Calculations on N_i in ordered InAs0.25P0.75 (P-43m) (chemically ordered alloy, elemental reservoirs (Δμi = 0 for all species)) with r²SCAN+rVV10 with HSE06 band edges (remark: a lower state may be missing; not checked against measurements) yield a formation energy with the Fermi level at midgap of 2.20 eV and a q minimizing the formation energy E_f(q) at EF = Eg/2 above the VBM of 0.00 e.